[ωB97M-V/SMD//B3LYP-D4] first intermediate in the aqueous cleavage of the Si-O bond of Si(OSiH3)2(OH)-OSiH3 (a cluster model of SiO2) by water (helped by F⁻), 3 further explicit waters, etchant at 1 mol/L, associative path; at this point: adduct: Wiberg bond order (WBO) of the silicon–oxygen bond to the leaving group = 0.56, IAO atomic charge at the Si centre = 1.86 e, net atomic charge of the leaving O from IAO population analysis = -1.02 e
[ωB97M-V/SMD//B3LYP-D4] the third transition state in the aqueous cleavage of the Si-O bond of Si(NH2)2(OH)-OSiH3 (a cluster model of silicon oxynitride) by HF with H3O⁺, 3 further explicit waters, etchant at 1 mol/L, its parts already together, associative path; at this point: Si-O forms: Wiberg bond order (WBO) of the silicon–oxygen bond to the leaving group = 0.67, IAO atomic charge at the Si centre = 1.88 e, net atomic charge of the leaving O from IAO population analysis = -1.03 e, Wiberg index of the developing Si···O bond = 0.10
[ωB97M-V/SMD//B3LYP-D4] the third transition state in the aqueous cleavage of the Si-O bond of Si(OSiH3)F2-OSiH3 (a cluster model of SiO2) by water (helped by H2PO4⁻), 3 further explicit waters, etchant at 1 mol/L, associative path; at this point: H transfer: Wiberg bond order (WBO) of the silicon–oxygen bond to the leaving group = 0.45, IAO atomic charge at the Si centre = 1.96 e, net atomic charge of the leaving O from IAO population analysis = -0.91 e
[ωB97M-V/SMD//B3LYP-D4] first transition state in the aqueous cleavage of the Si-O bond of Si(OSiH3)2(CH3)-OSiH3 (a cluster model of a low-k organosilicate) by F⁻ with NH4⁺, 3 further explicit waters, etchant at 1 mol/L, its parts already together, associative path; at this point: Si-F forms: Wiberg bond order (WBO) of the silicon–oxygen bond to the leaving group = 0.71, IAO atomic charge at the Si centre = 1.79 e, net atomic charge of the leaving O from IAO population analysis = -1.00 e, Wiberg index of the developing Si···F bond = 0.22
[ωB97M-V/SMD//B3LYP-D4] fourth transition state in the aqueous cleavage of the Si-O bond of SiF3-OSO2OH (a cluster model of SiO2 in sulfuric acid) by F⁻, 3 further explicit waters, etchant at 1 mol/L, associative path; at this point: Si-O breaks: Wiberg bond order (WBO) of the silicon–oxygen bond to the leaving group = 0.26, IAO atomic charge at the Si centre = 1.99 e, net atomic charge of the leaving O from IAO population analysis = -0.95 e
[ωB97M-V/SMD//B3LYP-D4] second intermediate in the aqueous cleavage of the Si-O bond of Si(OH)2F-OSiH3 (a cluster model of SiO2) by HF with acetic acid, 3 further explicit waters, etchant at 1 mol/L, its parts already together, associative path; at this point: adduct: Wiberg bond order (WBO) of the silicon–oxygen bond to the leaving group = 0.38, IAO atomic charge at the Si centre = 1.98 e, net atomic charge of the leaving O from IAO population analysis = -0.86 e
[ωB97M-V/SMD//B3LYP-D4] the second intermediate in the aqueous cleavage of the Si-O bond of SiF3-OSiH3 (a cluster model of SiO2) by HCl, 3 further explicit waters, etchant at 1 mol/L, its parts already together, associative path; at this point: adduct: Wiberg bond order (WBO) of the silicon–oxygen bond to the leaving group = 0.63, IAO atomic charge at the Si centre = 2.02 e, net atomic charge of the leaving O from IAO population analysis = -0.98 e
[ωB97M-V/SMD//B3LYP-D4] second transition state (TS2) in the mechanism by which H3PO4 cleaves the Si–O bond of Si(OSiH3)F2-OSiH3 (a cluster representing SiO2) in water, 3 further explicit waters, etchant at 1 mol/L, associative path; at this point: 2 H transfers: Wiberg bond order (WBO) of the silicon–oxygen bond to the leaving group = 0.48, IAO atomic charge at the Si centre = 1.97 e, net atomic charge of the leaving O from IAO population analysis = -0.91 e
[ωB97M-V/SMD//B3LYP-D4] the intermediate in the aqueous cleavage of the Si-O bond of Si(OH)3-OCH3 (a cluster model of deposited SiO2) by OH⁻, 3 further explicit waters, etchant at 1 mol/L, associative path; at this point: adduct: Wiberg bond order (WBO) of the silicon–oxygen bond to the leaving group = 0.49, IAO atomic charge at the Si centre = 1.85 e, net atomic charge of the leaving O from IAO population analysis = -0.71 e
[ωB97M-V/SMD//B3LYP-D4] intermediate in the aqueous cleavage of the Si-O bond of Si(OH)2-O in the ring Si(OH)2O(Si(OH)2O)2 (a cluster model of strained SiO2) by water (helped by H3PO4), 3 further explicit waters, etchant at 1 mol/L, associative path; at this point: adduct: Wiberg bond order (WBO) of the silicon–oxygen bond to the leaving group = 0.60, IAO atomic charge at the Si centre = 1.90 e, net atomic charge of the leaving O from IAO population analysis = -1.03 e
[ωB97M-V/SMD//B3LYP-D4] the second transition state in the aqueous cleavage of the Si-O bond of Si(CH3)(OH)2-OSiH3 (a cluster model of a low-k organosilicate) by water (helped by F⁻), 3 further explicit waters, etchant at 1 mol/L, associative path; at this point: Si-O breaks and H transfer: Wiberg bond order (WBO) of the silicon–oxygen bond to the leaving group = 0.23, IAO atomic charge at the Si centre = 1.79 e, net atomic charge of the leaving O from IAO population analysis = -1.05 e
[ωB97M-V/SMD//B3LYP-D4] second TS of NH3-promoted hydrolytic Si–O bond scission in aqueous Si(OH)3-OSiH3 (a molecular model of SiO2), 3 further explicit waters, etchant at 1 mol/L, associative path; at this point: Si-O breaks: Wiberg bond order (WBO) of the silicon–oxygen bond to the leaving group = 0.23, IAO atomic charge at the Si centre = 1.89 e, net atomic charge of the leaving O from IAO population analysis = -1.05 e
[ωB97M-V/SMD//B3LYP-D4] transition state in the aqueous cleavage of the Si-O bond of Si(CH3)-O at a corner of the cage Si4O6, whose other corners bear H (a cluster model of a low-k organosilicate) by acid hydrolysis with H3O⁺, 3 further explicit waters, etchant at 1 mol/L, direct path with no adduct; at this point: Si-O forms, Si-O breaks and 2 H transfers: Wiberg bond order (WBO) of the silicon–oxygen bond to the leaving group = 0.38, IAO atomic charge at the Si centre = 1.76 e, net atomic charge of the leaving O from IAO population analysis = -0.91 e, Wiberg index of the developing Si···O bond = 0.40
[ωB97M-V/SMD//B3LYP-D4] second transition state in the aqueous cleavage of the Si-O bond of Si(C3H7)(OH)2-OSiH3 (a cluster model of a low-k film or a silane's monolayer) by HF, 3 further explicit waters, etchant at 1 mol/L, associative path; at this point: H transfer: Wiberg bond order (WBO) of the silicon–oxygen bond to the leaving group = 0.41, IAO atomic charge at the Si centre = 1.81 e, net atomic charge of the leaving O from IAO population analysis = -0.92 e
[ωB97M-V/SMD//B3LYP-D4] the third transition state in the aqueous cleavage of the Si-O bond of Si-OH at a corner of the cage Si4O6, whose other corners bear H (a cluster model of SiO2) by HF with H3O⁺, 3 further explicit waters, etchant at 1 mol/L, its parts already together, associative path; at this point: Si-O breaks: Wiberg bond order (WBO) of the silicon–oxygen bond to the leaving group = 0.18, IAO atomic charge at the Si centre = 1.96 e, net atomic charge of the leaving O from IAO population analysis = -0.70 e
[ωB97M-V/SMD//B3LYP-D4] aqueous Si–O cleavage intermediate of Si(OH)2F-OSiH3 (cluster model for SiO2) with OH⁻ as the attacking species, no further explicit waters, etchant at 1 mol/L, associative path; at this point: adduct: Wiberg bond order (WBO) of the silicon–oxygen bond to the leaving group = 0.54, IAO atomic charge at the Si centre = 1.90 e, net atomic charge of the leaving O from IAO population analysis = -1.06 e